DFT (r2SCAN) predicts that the Ir_Ni defect (site 2 of 7) in PdNi₇Ge₄ (palladium nickel germanide) (space group Pm, No. 6) (1 in 14) has a substitution energy of 0.15 eV.
GAM gives a (001)-oriented surface of Cs₄CaF₅ (cesium calcium fluoride) (space group I4/m, No. 87) (4.5 Å film) (remark: doubtful: it includes the strain energy of another functional's geometry) a surface energy of 0.18 J/m².
vdW-DF-cx predicts that a (001)-oriented surface of Na₂IrO₄ (sodium iridium oxide) (space group C2/m, No. 12) (15.7 Å film) (remark: doubtful: it includes the strain energy of another functional's geometry) has a surface energy of 0.58 J/m².
DFT (r2SCAN) predicts that Au substituting for Rh (next to 2 Al and 10 Rh) in Rh7Al (space group Fm-3m) (1 in 28) has a lattice constant a of 7.608 Å, a mean distance from the doped site to its 12 nearest neighbours of 2.730 Å and a change in volume per atom of 0.823 %.
hybrid DFT (HSE06) predicts that the V_Ag (q = 0) defect (site 1 of 6) in Ag-Al compound Ag₆Al₅ (space group Cm, No. 8) (33-atom cell) has a density of states within about 0.4 eV of the Fermi level of 0.273 states/eV per atom.
N12-SX gives a (110)-oriented film of Sr-Ca-Sn compound SrCaSn (about 11 Å thick, with Mg for the outermost Ca) an electron affinity of 2.68 eV.
r2SCAN+rVV10 gives GeBi₂Sb₂Te₇ (space group P3̄m1, No. 164) a lattice constant a of 4.313 Å and a lattice constant c of 24.25 Å.
AM05 predicts that the Te_W defect in Ba₃W₂O₉ (barium tungsten oxide) (space group R3̄c, No. 167) (1 in 4) (remark: doubtful: it includes the strain energy of another functional's geometry) has a substitution energy of 4.60 eV.
r2SCAN+D3(BJ)+SOC predicts that the (010) surface of BaAgBiSe3 (space group P21/m) (8.5 Å film) (remark: doubtful: it includes the strain energy of another functional's geometry) has a surface energy of 0.59 J/m².
DFT (LDA) predicts that a (010)-oriented surface of LiVTiSe₄ (lithium vanadium titanium selenide) (space group Cm, No. 8) (3.5 Å film) (remark: doubtful) has a work function of 5.24 eV.
DFT (PBEsol) predicts that the Sc-Pd-Zn-Ga compound ScPd₄ZnGa₂ (space group Immm, No. 71) has a formation energy of -0.73 eV per atom.
DFT (r2SCAN) predicts that the Si_Au defect in Nb-Au compound NbAu₂ (space group P6/mmm, No. 191) (1 in 18) (remark: doubtful) has a substitution energy of 0.71 eV.
CAM-B3LYP gives As substituting for Te (6-fold site) in Te4O9 (space group R-3) (1 in 8) a computed widest gap near the Fermi level of 4.431 eV and a computed gap between filled and empty levels of 0.000 eV.
PBEsol+DMFT gives the (100) surface of Rh2CoSn (space group I4/mmm) (8.0 Å film) a largest lasting moment of a d shell in the paramagnet of 1.862 μB and a largest instantaneous moment of a d shell of 1.988 μB.
HISS predicts that a (0001)-oriented surface of Zr₃NO (space group R3̄, No. 148) (5.2 Å film) has a density of states within about 0.2 eV of the Fermi level of 0.615 states/eV per atom.
DFT (PBEsol) gives the Ta_W defect (next to 6 Ti and 8 W) in Ti-W compound Ti₂W₅ (space group R3̄m, No. 166) (2.86% Ta) a density of states within about 0.4 eV of the Fermi level of 0.850 states/eV per atom.